Formula & Space group & System & Functional & Result \\
\hline
hexagonal CaCdOS & P6$_3$mc & - & AM05 & average high-frequency dielectric constant 5.068; directionally averaged long-wavelength refractive index 2.251; double refraction (n$_e$ − n$_o$) -0.077 \\
orthorhombic Ga$_3$BNSb$_3$ & Amm2 & with the lattice vectors of Ga$_3$BNAs$_3$ & PET-OMAD-S (machine-learned potential) & wavenumber of the lowest-lying optical phonon at the Brillouin zone centre (negative if imaginary) 38.10 1/cm \\
tetragonal Na$_3$H$_2$At & I4/mmm & biaxial ε$_∥$ = +2%, (001) plane & DFT (r2SCAN) & relative change in the (001) interplanar spacing -0.709 % \\
full-Heusler CrCo$_2$In & - & - & DFT (PBEsol) & wavenumber of the lowest-lying optical phonon at the Brillouin zone centre (negative if imaginary) 199.2 1/cm \\